First-principles data

| formula | space group | case | functional | remark | axial ⁹¹Zr hyperfine coupling b (A∥ = a + 2b) [MHz] |
|---|---|---|---|---|---|
| monoclinic ZrO2 | P21/c | C on O's site next to Sc on Zr's site, charge 0, spin 1/2, on the O site with 3 Zr at a mean 2.09 Å, about C1 symmetry, nucleus: Zr with 6 O at 2.04 to 2.34 Å and 1 C at 2.41 Å, 2.41 Å from the atom with the most spin | r2SCAN on HSE06 geometries | this charge is never the stable one; the isotropic part lacks core polarization; in a test radical the isotropic part was over 25% off the all-electron value | -4.16 |
| ordered Hf0.5Zr0.5O2 | Pc | Cr at the Hf position, polar orthorhombic phase, Hf and Zr in alternate (001) planes, charge 0, spin 1, about C1 symmetry, nucleus: Zr with 7 O at 2.04 to 2.33 Å, 3.34 Å from the atom with the most spin | DD-PBE0 on HSE06 geometries | hardly checked against measurements for such a metal; the isotropic part lacks core polarization | -0.54 |